Computed values

We ran r2SCAN meta-GGA on W₃MoNb₁₂ (space group I4/mmm) (-0.5% biaxial strain in the (001) plane) and found that its atomic volume is 17.2 Å³/atom.
When In₄BP₅ (space group I4̄m2) is calculated with r2SCAN meta-GGA, the bulk elastic modulus is 77 GPa.